Compound & Symmetry & Theory & Result \\
\hline
tetragonal Be1 Ga1 In1 Se4 & I$\bar{4}$, tetragonal & HSE06 & calculated least direct gap 2.47 eV \\
rhombohedral Au1 Lu1 O2 & R$\bar{3}$m, rhombohedral & HSE06 & calculated least direct gap 3.47 eV \\
MgAl2Ge2O8 & Cmce & r²SCAN & calculated least direct gap 3.88 eV \\
cubic Li7 N1 Te2 & Fd$\bar{3}$m, cubic & HSE06 & calculated least direct gap 0.99 eV; density 2.86 g/cm³; energy above competing phases 248 meV/atom \\